DFT results

At the DFT-LDA level, α-PbO2-type TiO2 with 1 In for Ti and 1 V for Ti in 8 formula units (lowest arrangement found, stress-free) (remark: the same calculation in r2SCAN+rVV10 missed its lab check; these methods wrongly put other TiO2 phases below rutile; the α-PbO2-type cell's phonons weren't tested) shows a total-energy difference (this phase minus rutile) of -56.9 meV per formula unit.

According to HSE06 on r2SCAN+rVV10 geometries, yttrium-doped TiO₂ anatase (2 Y in place of titanium and 1 vacant oxygen site in 8 formula units) (most stable of the configurations tested, unstressed) (remark: the same calculation in r2SCAN+rVV10 missed its lab check; the anatase cell is probably only metastable; the anatase cell is partly reconstructed; these methods wrongly put other TiO2 phases below rutile) has a total-energy difference (this phase minus rutile) of -93.4 meV per formula unit.

At the r2SCAN+rVV10 level, anatase-phase TiO₂ with 1 Ti replaced by Dy and 1 O replaced by F in a cell of 8 formula units (most stable of the configurations tested, unstressed) (remark: this method missed its lab check; the anatase cell is probably only metastable; these methods wrongly put other TiO2 phases below rutile) shows a total-energy difference (this phase minus rutile) of -29.7 meV per formula unit.

According to DFT (PBEsol), α-PbO₂-type TiO₂ co-doped with 1 B on Ti sites and 1 F on O sites in 8 formula units (most stable of the configurations tested, unstressed) (remark: the same calculation in r2SCAN+rVV10 missed its lab check; these methods wrongly put other TiO2 phases below rutile; the α-PbO2-type cell's phonons weren't tested) has a total-energy difference (this phase minus rutile) of 9.8 meV per formula unit.

At the DFT-LDA level, anatase TiO₂:Si (1 Si_Ti per 8 f.u.) (vanishing stress tensor) (remark: the same calculation in r2SCAN+rVV10 missed its lab check; these methods wrongly put other TiO2 phases below rutile) shows a total-energy difference (this phase minus rutile) of -23.5 meV per formula unit.

According to DFT (PBEsol), anatase-phase TiO₂ with 1 Ti replaced by Sb and 1 O replaced by N in a cell of 8 formula units (most stable of the configurations tested, unstressed) (remark: the same calculation in r2SCAN+rVV10 missed its lab check; these methods wrongly put other TiO2 phases below rutile) has a total-energy difference (this phase minus rutile) of -23.6 meV per formula unit.

According to DFT (PBEsol), anatase TiO2 with 1 Ga for Ti and 1 interstitial H in 8 formula units (lowest arrangement found, stress-free) (remark: the same calculation in r2SCAN+rVV10 missed its lab check; these methods wrongly put other TiO2 phases below rutile) has a total-energy difference (this phase minus rutile) of -18.8 meV per formula unit.

According to DFT-LDA, TiO₂ (α-PbO₂ prototype, 8 f.u.) with 1 Sc-for-Ti and 1 V-for-Ti substitutions (most stable of the configurations tested, unstressed) (remark: the same calculation in r2SCAN+rVV10 missed its lab check; these methods wrongly put other TiO2 phases below rutile; the α-PbO2-type cell's phonons weren't tested) has a total-energy difference (this phase minus rutile) of -41.7 meV per formula unit.

At the DFT-LDA level, Zn/Ta-substituted TiO₂ with the α-PbO₂ crystal structure (2 Ti-site Zn and 4 Ti-site Ta per 12 f.u.) (most stable of the configurations tested, unstressed) (remark: the same calculation in r2SCAN+rVV10 missed its lab check; these methods wrongly put other TiO2 phases below rutile; the α-PbO2-type cell's phonons weren't tested) shows a total-energy difference (this phase minus rutile) of -26.2 meV per formula unit.

At the HSE06 on r2SCAN+rVV10 geometries level, anatase-phase TiO₂ with 1 Ti replaced by In and 1 O replaced by Cl in a cell of 8 formula units (most stable of the configurations tested, unstressed) (remark: the same calculation in r2SCAN+rVV10 missed its lab check; functionals give different forms of the anatase cell; these methods wrongly put other TiO2 phases below rutile) shows a total-energy difference (this phase minus rutile) of 11.5 meV per formula unit.

At the DFT (PBEsol) level, anatase TiO2 with 2 Nd for Ti and 1 O vacancy in 12 formula units (lowest arrangement found, stress-free) (remark: the same calculation in r2SCAN+rVV10 missed its lab check; the rutile cell is partly reconstructed; the rutile cell can't hold a distortion that may lower it; the anatase cell is partly reconstructed; these methods wrongly put other TiO2 phases below rutile) shows a total-energy difference (this phase minus rutile) of -80.8 meV per formula unit.

At the r2SCAN+rVV10 level, anatase-phase TiO₂ with 1 Ti replaced by Ba and 2 O replaced by F in a cell of 8 formula units (most stable of the configurations tested, unstressed) (remark: this method missed its lab check; the rutile cell is partly reconstructed; these methods wrongly put other TiO2 phases below rutile) shows a total-energy difference (this phase minus rutile) of -141.7 meV per formula unit.

At the HSE06 on r2SCAN+rVV10 geometries level, brookite TiO2 with 1 Al for Ti and 1 Sb for Ti in 8 formula units (most stable of the configurations tested, unstressed) (remark: the same calculation in r2SCAN+rVV10 missed its lab check; these methods wrongly put other TiO2 phases below rutile; the brookite cell's phonons weren't tested) shows a total-energy difference (this phase minus rutile) of 7.6 meV per formula unit.

According to DFT-LDA, TiO₂ in the α-PbO₂ structure with 2 Ti replaced by La and 1 oxygen vacancy in a cell of 8 formula units (most stable of the configurations tested, unstressed) (remark: the same calculation in r2SCAN+rVV10 missed its lab check; the rutile cell is probably only metastable; the rutile cell is partly reconstructed; the α-PbO2-type cell is probably only metastable; the α-PbO2-type cell is partly reconstructed; these methods wrongly put other TiO2 phases below rutile; the α-PbO2-type cell's phonons weren't tested) has a total-energy difference (this phase minus rutile) of -180.1 meV per formula unit.

At the DFT-LDA level, brookite-type TiO₂ in which tin replaces 1 of the titanium atoms in 8 formula units (vanishing stress tensor) (remark: the same calculation in r2SCAN+rVV10 missed its lab check; these methods wrongly put other TiO2 phases below rutile; the brookite cell's phonons weren't tested) shows a total-energy difference (this phase minus rutile) of -10.2 meV per formula unit.

At the HSE06 on r2SCAN+rVV10 geometries level, lead-doped TiO₂ anatase (1 Pb in place of titanium and 1 vacant oxygen site in 8 formula units) (most stable of the configurations tested, unstressed) (remark: the same calculation in r2SCAN+rVV10 missed its lab check; the rutile cell is partly reconstructed; the anatase cell is partly reconstructed; these methods wrongly put other TiO2 phases below rutile) shows a total-energy difference (this phase minus rutile) of -80.2 meV per formula unit.